Computed values

| formula | space group | method | net magnetic moment μ [μB/atom] |
|---|---|---|---|
| molybdenum phosphide | P63/mmc, #194 | DFT-PBEsol | 0.00 |